DFT results

Crystal & Symmetry & Theory & Result & experiment \\
\hline
orthorhombic copper(II) tantalate & Pmmm & DFT-HSE06 & calculated E$_g$ (with SOC) 3.23 eV & CuTa2O6 (phase not stated): band gap 2.4 eV (approximate) \\
trigonal CdAt & P-3m1 & r2SCAN+rVV10 & basal-plane hole effective mass 3.2 mₑ; c-axis hole effective mass 0.16 mₑ & - \\
monoclinic Ag$_2$Au$_3$Ga & C2/c & DFT-r2SCAN & avg. Im ε$_{inter}$ for λ from 800 to 2500 nm 45 & - \\
hexagonal Sc$_6$Sn$_2$P & P-62m & DFT-r2SCAN & ⟨q$_{Bader}$⟩(Sc) 1.24 e; ⟨q$_{Bader}$⟩(Sn) -2.42 e; ⟨q$_{Bader}$⟩(P) -2.58 e & - \\
orthorhombic astatine iodide & Cmcm & r2SCAN+rVV10 & c-axis hole effective mass 0.19 mₑ; hole mass along the b-axis 0.49 mₑ; hole effective mass along a 7.8 mₑ & - \\
tetragonal Zr$_2$NiOsBi$_2$ & I-42d & DFT-r2SCAN & ⟨q$_{Bader}$⟩(Zr) 1.54 e; ⟨q$_{Bader}$⟩(Ni) -0.88 e; ⟨q$_{Bader}$⟩(Os) -1.55 e; ⟨q$_{Bader}$⟩(Bi) -0.32 e & - \\
cubic MnFeCoGe & F-43m & DFT-r2SCAN & electron occupation of the 4s subshell per germanium atom 1.4; Ge 4s-band center vs. E$_F$ (occupied states) -10.02 eV; electron occupation of the 4p subshell per germanium atom 3.2; Ge 4p-band center vs. E$_F$ (occupied states) -4.58 eV & - \\
La2Ni2Ga & C2/c & DFT-r2SCAN & magnitude of the Ni quadrupole coupling constant 29.6 MHz; highest NQR transition frequency for Ni 14.8 MHz; electric field gradient V$_{zz}$ at Ga -1.69 ×10²¹ V/m²; Ga-site field-gradient asymmetry parameter 0.04; magnitude of the Ga quadrupole coupling constant 7.00 MHz; highest NQR transition frequency for Ga 3.50 MHz & - \\
Ba2Pd4GaSn & P-3m1 & DFT-r2SCAN & electric field gradient V$_{zz}$ at Ba -15.2 ×10²¹ V/m²; Ba-site field-gradient asymmetry parameter 0.00; magnitude of the Ba quadrupole coupling constant 86.8 MHz; highest NQR transition frequency for Ba 43.4 MHz; electric field gradient V$_{zz}$ at Ga 10.1 ×10²¹ V/m²; Ga-site field-gradient asymmetry parameter 0.00 & - \\
trigonal Mg$_3$PdCu$_2$ & P-3m1 & DFT-r2SCAN & spectral width of the hyperbolic regime 0.00 eV; avg. Im ε$_{inter}$ for λ from 800 to 2500 nm 16 & - \\
tetragonal MnTiMoO$_6$ & P4$_2$nm & DFT-r2SCAN & ⟨μ$_{spin}$(Mn)⟩ including induced moments 4.21 μ_B; ⟨μ$_{spin}$(Mo)⟩ including induced moments 0.77 μ_B & - \\
monoclinic Pu$_2$OCl$_3$ & C2/m & DFT-r2SCAN & calculated energy band gap 0.0 eV & - \\
tetragonal Hf$_3$TaRu$_2$ & P4/mmm & DFT-r2SCAN & real part of the dielectric function at 633 nm -0.32; optical dielectric constant (imaginary part, 633 nm) 24 & - \\
monoclinic Y$_8$Ag$_2$Ga & C2/m & DFT-r2SCAN & elastic stiffness C44 36.7 GPa; elastic stiffness C55 14.1 GPa; elastic stiffness C66 32.2 GPa; elastic stiffness C15 -1.0 GPa; elastic stiffness C25 -2.2 GPa; elastic stiffness C35 -1.5 GPa & - \\
orthorhombic Zn$_2$Ga$_8$Al$_3$ & Cmmm & DFT-r2SCAN & small-sphere absorption in water over the 400–700 nm range 4.9 μm²/μm³; small-sphere absorption in water over the 700–1350 nm range 1.4 μm²/μm³ & - \\
SrGeOS & Pbcm & DFT-r2SCAN & electron effective mass 0.69 mₑ & - \\